Ir(cyclo[CCHCHCHCH])* dissociation on Al/Ir-terminated IrAl(110) (yielding Ir* + cyclo[CCHCHCHCH]*) | rev-vdW-DF2 | Ir-C separation at the saddle point for the dissociating bond: 2.63 Å | rigid-slab imaginary frequency at the first-order saddle point, given as a positive number: 129 cm⁻¹ | net adsorbate charge at the transition state from Bader analysis: -1.55 e | ZPE correction to the forward barrier: -0.06 eV
the reaction IrCp(CO)2* → Ir(CO)2* + (Cp)* on Ir(211) | rev-vdW-DF2 (remark: the barrier may be too low, as DFT didn't follow the whole path; it probably has a faster way to split; an earlier saddle may be higher) | Ir-C separation at the saddle point for the dissociating bond: 3.38 Å | rigid-slab imaginary frequency at the first-order saddle point, given as a positive number: 63 cm⁻¹ | net adsorbate charge at the transition state from Bader analysis: -0.37 e